{"compound": "H-terminated Si(110) (apart from the reaction site)", "system": "band of the rock of GeH3 bonded to Si (mixed with the motion of the slab's own bonds; 2 modes per cell) at the reacting site after the step GeH4(g) → GeH3* + H* (at two bonded surface atoms (bare Si and bare Si)), simulation cell of 1.3 nm²", "method": "r²SCAN+rVV10", "remark": "the product may have lower forms", "lower end of the band's harmonic frequency range [cm^-1]": 480, "max. harmonic freq. in the band [cm^-1]": 496}
{"compound": "amorphous SiO2 with 4.1 Si-CH3 per nm²", "system": "band of the Si-C stretch of CH3 bonded to Si (mixed with the motion of the slab's own bonds; 4 modes per cell), 1.5 nm² cell", "method": "r²SCAN+rVV10", "remark": "such values missed their lab check in r2SCAN+rVV10; one small patch, and a learned potential made the glass; less sure, as it couples to atoms that were held", "lower end of the band's harmonic frequency range [cm^-1]": 760, "max. harmonic freq. in the band [cm^-1]": 784, "harmonic infrared absorption frequency for surface-normal polarisation [cm^-1]": 780, "band position (harmonic, electric vector parallel to the surface) [cm^-1]": 774}
{"compound": "β-Si3N4(0001) with 6.0 Si-H and 6.0 NH per nm²", "system": "band of the bend of NH bonded to two Si (mixed with the antisymmetric Si-N stretch of NH bonded to two Si; 9 modes per cell), simulation cell of 1.5 nm²", "method": "r²SCAN+rVV10", "remark": "such values missed their lab check in r2SCAN+rVV10", "lower end of the band's harmonic frequency range [cm^-1]": 1153, "max. harmonic freq. in the band [cm^-1]": 1180, "harmonic infrared absorption frequency for surface-normal polarisation [cm^-1]": 1180, "band position (harmonic, electric vector parallel to the surface) [cm^-1]": 1156}